Zr3Cd3N in Fd-3m, (110) surface; r2SCAN+rVV10; surface energy per unit area 1.72 J/m2
CaPtSi in P2_13, #198; r²SCAN; bulk elastic modulus 92 GPa
Ca5Ga6O14 in Cmc2_1, #36, start: r²SCAN; G0W0@r2SCAN; minimum direct G0W0 band gap (r2SCAN starting point) 5.82 eV; G₀W₀/r²SCAN gap difference Eg(direct) − Eg(fundamental) 0.00 eV
dmitryivanovite (monocalcium aluminate); an optimally tuned hybrid; theoretical band gap 8.09 eV